Calculations on the (100) surface of LaGe [Cmcm] (4.5 Å film) with r²SCAN yield a work function φ of 2.96 eV.
Calculations on a (001) film of HfZr2Rh3 (about 15 Å thick (on the ordered crystal's own axes), with Ir for the outermost Rh) with HSE06 yield a calculated band gap Eg of 0.00 eV.